{"compound": "oxygen on Ru_ML/Pt(111) exposed to 25 L O2 at 450 K", "method": "kinetic Monte Carlo on the mean of r²SCAN and BEEF-vdW", "O* coverage [ML]": 0.66}
{"compound": "oxygen on the (111) face of rhodium after a 10-langmuir dose of O2 at 450 K", "method": "kinetic Monte Carlo on the mean of r²SCAN and BEEF-vdW", "O* coverage [ML]": 0.39}
{"compound": "oxygen on Ru(0001), after 30 L of O2 at 450 K", "method": "kinetic Monte Carlo on r²SCAN (VASP, hop ceiling: 10)", "O* coverage [ML]": 0.46}
{"compound": "oxygen on W(110), after 3 L of O2 at 350 K", "method": "kinetic Monte Carlo on r²SCAN (VASP)", "O* coverage [ML]": 0.087}